Calculated properties

When Be3N6Ti4 in R3m, #160 is calculated with DFT-r2SCAN, the calculated band gap Eg is 0.00 eV.
We ran DFT-r2SCAN on Bi4O8TeY2 in P4/mmm, #123 (temperature: 300) and found that its r2SCAN Boltzmann-transport lattice thermal conductivity κl along the best-conducting direction at room temperature is 4.14 W/(m K), its lattice contribution to the thermal conductivity at room temperature (directional average, single isotope per element, r2SCAN + BTE) is 3.02 W/(m K), its proportion of heat-carrying phonon scattering due to four-phonon interactions in an r2SCAN BTE calculation at room temperature is 10.5 %, its phonon MFP at 50% of cumulative κL at room temperature from the Boltzmann transport equation with r2SCAN is 8.1 nm, its lattice thermal conductivity along the a axis at room temperature from the Boltzmann transport equation with r2SCAN is 4.14 W/(m K) and its component of the lattice thermal conductivity tensor along b at room temperature (DFT-r2SCAN, BTE) is 4.14 W/(m K).
We ran r²SCAN+rVV10 on Bi4Pd in P4/mmm, #123 and found that its bulk modulus B is 49 GPa.
We ran DFT-r2SCAN on Cs2InAlSe4 in C2/c and found that its net magnetic moment μ is 0.00 μB per atom.
We ran DFT-r2SCAN on P8Sn3Zn6 in P-4m2, #115 and found that its calculated density is 4.57 g/cm³, its E_compound − E_competing phases is 73 meV atom⁻¹, its cohesive energy of the solid is 2.89 eV/atom and its DOS(EF) is 0.05 per eV per atom.
When beta-vanadia in P21/m, #11 (temperature: 300) is calculated with r²SCAN+U+rVV10, the κL along c at room temperature (r2SCAN+U, phonon BTE) is 6.08 W/(m K). When V2O5 (Pmmn) is measured, the thermal conductivity is 4.4 W/(m K) (298 K).
When Ca4N9Ta3Ti2 in P2/m, #10 is calculated with r²SCAN, for the best-conducting or the mean polarisation (remark: above a zero of ε1 at 1.85 eV that is too damped to count), the ħω_p of the lowest plasmon (most conductive polarisation or polarisation average) is 14.13 eV.
We ran DFT-HSE06 on MnSiN2 in Pmc21 and found that its calculated smallest direct gap is 3.59 eV.